Simulation summary

Calculations on gallium(III) selenate (space group No. 148) (ion: Cr3+, site: Ga) with NEVPT2 yield a position of the Cr³⁺ ⁴T_2 absorption band of 1.85 eV and a ⁴A2→⁴T1(F) transition energy of Cr³⁺ of 2.83 eV.
Calculations on elpasolite Cs₂NaScF₆ with NEVPT2 yield a position of the Cr³⁺ ⁴T_2 absorption band of 1.96 eV and a ⁴A2→⁴T1(F) transition energy of Cr³⁺ of 2.97 eV.
Calculations on ScSbF₈ (space group No. 12) with NEVPT2 yield a position of the Cr³⁺ ⁴T_2 absorption band of 1.76 eV and a ⁴A2→⁴T1(F) transition energy of Cr³⁺ of 2.77 eV.